Calculated properties

- α-cristobalite SiO2(101) with 4.9 single silanols per nm², reaction Ge-O-H* + Ti(OMe)4 → Ge-O-Ti(OMe)3* + MeOH (next cycle's ligand exchange; following O-H* + GeCl4 → O-GeCl3* + HCl and then O-GeCl3* + H2O → O-GeCl2(OH)* + HCl and then O-GeCl2(OH)* + H2O → O-GeCl(OH)2* + HCl and then O-GeCl(OH)2* + H2O → O-Ge(OH)3* + HCl; the grafted Ge is bonded to one O of the surface), 1.63 nm² cell: RPBE//r²SCAN+rVV10 (remark: r2SCAN+rVV10 missed its lab check on barriers) intrinsic activation energy (adsorbed state to transition state) 0.39 eV, E_TS relative to the separated reactants 0.77 eV, reverse barrier from the adsorbed products 0.56 eV, maximum rise in energy from any state to a later one on the full reaction and desorption profile 0.77 eV
- amorphous Si3N4 with 4.3 F and 4.3 NH per nm², etch step (*N)SiF3 + HF(g) + H2O(g) → *NH + H2O(g) + SiF4(g) (HF breaking the last Si-N back bond, with H2O as the proton's relay; once the site has reacted with 2 HF), at the Si that starts bonded to F at 1.57, F at 1.57, F at 1.58 and N at 1.68 Å, whose 1.68 Å bond breaks, 1.16 nm² cell: rev-vdW-DF2//r²SCAN+rVV10 (remark: r2SCAN+rVV10 missed its lab check on barriers; a higher saddle may lie on the way; its edge-sharing tetrahedra may be unusually reactive; one patch of a glass that a learned potential made; one site of one small amorphous model; the reference surface relaxed to a lower form; the surface is metastable, as it has a lower form) barrier height ΔE‡ above the adsorbed pre-reaction complex 1.03 eV, barrier height relative to the separated reactants -0.04 eV, reverse barrier from the adsorbed products 1.48 eV, largest forward energy span between any two states of the reaction profile, including desorption 1.14 eV
- Si(111), with one OH on each top Si atom, reaction O-H* + InMe3 → O-InMe2* + CH4 (first ligand exchange), 1.15 nm² cell: rev-vdW-DF2//r²SCAN+rVV10 (remark: r2SCAN+rVV10 missed its lab check on barriers) intrinsic activation energy (adsorbed state to transition state) 0.58 eV, E_TS relative to the separated reactants -0.15 eV, reverse barrier from the adsorbed products 1.50 eV, maximum rise in energy from any state to a later one on the full reaction and desorption profile 0.58 eV
- chlorine-covered germanium (001) 2×1 surface, reaction AsH3(g) + Cl* → AsH2* + HCl(g) (exchange with a surface group; the two bonds swap partners) at a surface Ge atom, cell cross-section 2.56 nm² parallel to the surface: HSE06-D3(BJ)//r²SCAN+rVV10 (remark: not checked against measurements; a higher saddle may lie on the way; the saddle covers only a later part of the step) ΔE‡ (from the adsorbed state) 0.54 eV, transition state energy with respect to the isolated reactants 0.34 eV, maximum uphill energy along the full pathway through desorption, from any state to any later one 0.54 eV
- OH/H-terminated Si0.5Ge0.5(100) (OH on Si and H on Ge in each dimer, alternating sides of the row), etch step (*Ge)2(*GeH)Si(OH) + HF(g) + H2O(g) → (*Ge)2SiF(OH) + *GeH2 + H2O(g) (HF breaking the Si-Ge dimer bond, with H2O as the proton's relay), Si site, starting coordination 1 O (1.66 Å) + 3 Ge (2.39, 2.39, 2.46 Å), rupture of the 2.46 Å bond, lateral cell area 1.22 nm²: r²SCAN+rVV10 (remark: this method missed its lab check on barriers; one random arrangement of the alloy) barrier height ΔE‡ above the adsorbed pre-reaction complex 0.82 eV, barrier height relative to the separated reactants -0.48 eV, back-reaction barrier from an intermediate 1.56 eV, largest forward energy span between any two states of the reaction profile, including desorption 0.82 eV